crystal & space group & case & method & remark & formation energy [eV] \\
\hline
yttrium scandium indium nitride (Y$_{3}$Sc$_{2}$In$_{2}$N$_{7}$) & Imm2, No. 44 & neutral V$_{\mathrm{N}}$ center (site 2 of 7), 28 atoms per supercell, pure elements as reference & HSE06 hybrid DFT & doubtful: it includes the strain energy of another functional's geometry & 2.47 \\
LiScC$_{2}$O$_{6}$ & R$\bar{3}$, No. 148 & neutral C$_{\mathrm{i}}$ center, 30 atoms per supercell, pure elements as reference & MACE-MPA-0 (machine-learned potential) & - & 3.73 \\